First-principles data

DFT-HSE06 gives the Sc–Mg complex (Sc_Si–Mg_Si) in 4H-SiC (lowest-energy structure taken separately for each charge) (remark: the spin is unsure; not checked against measurements) a relaxation volume (charge -1, Fermi level at the valence band top) of 16.7 Å³, a relaxation volume (charge -1, Fermi level at the conduction band bottom) of 16.3 Å³, a slope of the formation energy with tensile biaxial strain in the (001) plane (charge -1, Fermi level at the valence band top) of -484 meV/%, a slope of the formation energy with tensile strain under uniaxial stress along [100] (charge -1, Fermi level at the valence band top, minimum over orientations) of -217 meV/% and a slope of the formation energy with tensile strain under uniaxial stress along [100] (charge -1, Fermi level at the valence band top, maximum over orientations) of -157 meV/%. DFT-r2SCAN gives La on Hf's site next to Nb on Hf's site in monoclinic HfO2 [P21/c] (in its lowest form at each charge) (remark: not checked against measurements) a relaxation volume (charge -1, Fermi level at the valence band top) of 12.8 Å³ and a relaxation volume (charge -1, Fermi level at the conduction band bottom) of 11.9 Å³. DFT-r2SCAN gives Cl on O's site next to a vacancy of Al in α-Al2O3 [R-3c] (in its lowest form at each charge) (remark: not checked against measurements) a relaxation volume (charge -1, Fermi level at the valence band top) of 9.1 Å³ and a relaxation volume (charge -1, Fermi level at the conduction band bottom) of 1.1 Å³.